Calculated properties

Compound & Symmetry & Method & Result \\
\hline
monoclinic BaCeI$_{4}$ & C2/c, No. 15 & r2SCAN+U & iodine 5p band centre (filled states only, Fermi level at zero) -4.60 eV \\
orthorhombic La$_{5}$Bi$_{4}$Se & Immm, No. 71 & r2SCAN+rVV10 & bismuth 6p band centre (filled states only, Fermi level at zero) -2.18 eV; number of electrons in occupied 4p states per Se atom 4.6; selenium 4p band centre (filled states only, Fermi level at zero) -4.09 eV \\